CdInAsS in R3m, no. 160, neutral Cd vacancy (V_Cd); r²SCAN+rVV10; change of the net moment by a vacancy 0.00 μB
ScInS3 in Cmc21, no. 36, neutral S vacancy (V_S); HSE06+D3; change of the net moment by a vacancy 0.00 μB
La4AuCl3 in R-3m, no. 166, neutral Cl vacancy (V_Cl); r²SCAN+rVV10; change of the net moment by a vacancy 0.00 μB
NiTaO4 in I41md, no. 109, neutral O vacancy (V_O); r2SCAN; change of the net moment by a vacancy 2 μB
Mg3WN4 in Pmn21, neutral N vacancy; r2SCAN; change of the net moment by a vacancy 1 μB
Ba2ThHf6O16 in R-3, no. 148, neutral O vacancy (V_O); r2SCAN; change of the net moment by a vacancy 0.00 μB
Au7Zn in Fm-3m, no. 225, neutral Zn vacancy (V_Zn); r2SCAN; change of the net moment by a vacancy 0.00 μB
BaAg2S2 in P-3m1, no. 164, neutral S vacancy (V_S); r2SCAN; change of the net moment by a vacancy 0.00 μB
CsLaZnTe3 in Cmcm, no. 63, neutral Zn vacancy (V_Zn); r²SCAN+rVV10; change of the net moment by a vacancy 0.00 μB
Sr3Ga4O9 in P-1, neutral O vacancy; HSE06; change of the net moment by a vacancy 0.00 μB
AgPSe in Pnma, no. 62, neutral Ag vacancy (V_Ag); r2SCAN; change of the net moment by a vacancy 0.00 μB
AgIn2AsTe2 in I-4m2, no. 119, neutral Te vacancy (V_Te); r²SCAN+rVV10; change of the net moment by a vacancy 0.00 μB
Cd5Te4Se in P3m1, no. 156, neutral Cd vacancy (V_Cd); r²SCAN+rVV10; change of the net moment by a vacancy 0.00 μB
Na2PdSe2 in Cmc21, no. 36, neutral Se vacancy (V_Se); r2SCAN; change of the net moment by a vacancy 0.00 μB
BaPt2S3 in P41212, no. 92, neutral S vacancy (V_S); HSE06; change of the net moment by a vacancy 0.00 μB
Fe5Ir3 in Cmmm, no. 65, neutral Fe vacancy (V_Fe); r2SCAN; change of the net moment by a vacancy -2.25 μB